First-principles data

- altaite (lead telluride), Er substituting for Pb, 1 out of 16: PBEsol lattice constant a 6.437 Å, average nearest-neighbor distance at the 6-coordinate dopant site 3.156 Å, change in average atomic volume -0.358 %
- TaPtCu4 [F-43m]: r2SCAN lattice constant a 6.740 Å
- orthorhombic Pb$_{5}$SSe$_{2}$Te$_{2}$ [Immm]: HSE06 lattice constant a 4.427 Å, length of lattice vector b 6.299 Å, c-axis length 22.18 Å, theoretical density 7.954 g/cm³, avg. NN distance r$_{NN}$ 3.077 Å, shortest interatomic distance 3.032 Å
- hexagonal titanium ditelluride [P6$_{3}$mc]: r2SCAN+D3(BJ) lattice constant a 3.762 Å, c-axis length 13.47 Å, theoretical density 6.097 g/cm³, avg. NN distance r$_{NN}$ 2.761 Å, average layer-to-layer distance 6.734 Å; vs experiment: TiTe2 (P-3m1): density = 6.28 g/cm³
- cubic cesium hexafluorosilicate [Fm$\bar{3}$m], Sb substituting for Si, 1 out of 4: r2SCAN lattice constant a 8.972 Å, average nearest-neighbor distance at the 6-coordinate dopant site 2.037 Å, change in average atomic volume 2.963 %
- trigonal Bi$_{3}$Sn$_{3}$Cu$_{4}$Au$_{2}$ [P3m1]: r2SCAN lattice constant a 4.341 Å, c-axis length 15.77 Å
- orthorhombic Pt$_{3}$FeY$_{2}$Si$_{4}$ [C222], Lu substituting for Y, 1 out of 6: r2SCAN lattice constant a 5.731 Å, length of lattice vector b 5.736 Å, c-axis length 10.01 Å, average nearest-neighbor distance at the 16-coordinate dopant site 3.158 Å, change in average atomic volume -0.415 %
- rhombohedral AlCoIrTa [R3m], Cd substituting for Al, 1 out of 8: r2SCAN lattice constant a 4.338 Å, c-axis length 10.64 Å, average nearest-neighbor distance at the 8-coordinate dopant site 2.729 Å, change in average atomic volume 0.980 %